DFT results

Formula & Symmetry & Theory & Mean linear thermal expansion at 300 K by r2SCAN with dispersion forces [10⁻⁶/K] & Mean linear thermal expansion from 300 to 1000 K by r2SCAN [10⁻⁶/K] & Mean Grüneisen parameter at 300 K by r2SCAN & Thermal pressure coefficient at 300 K by r2SCAN [MPa/K] \\
\hline
Sb3Te2 & P-3m1 & r2SCAN+rVV10, quasi-harmonic to first order & 15.2 & 15.1 & 1.10 & 1.40 \\